Simulation summary

Task: estimate the scalar-relativistic r²SCAN result for a single gas-phase pair of neutral Cd and Tl atoms (lowest electronic state found, positive if the Tl end is positive).
Answer: dipole moment (2.6 Å apart) -0.05 D and dipole moment (2.8 Å apart) -0.05 D